Simulation summary

gaseous SnCl2I, name: dichloroiodotin; ωB97M-V//ωB97X-D3(BJ); Sn 5s character of the vertically ionized orbital 24 %; Cl 3p character of the vertically ionized orbital 24 %; Sn 5p character of the vertically ionized orbital 24 %; I 5p character of the vertically ionized orbital 24 %; root-mean-square orbital radius r_rms of the electron removed by vertical ionization 2.3 angstrom